First-principles data

dissociative electron capture by gaseous CHFI to give CFI⁻ and atomic hydrogen by r2SCAN-D4//ωB97X-D3(BJ) (remark: not checked against measurements) -> 0 K thermochemical threshold energy 1.70 eV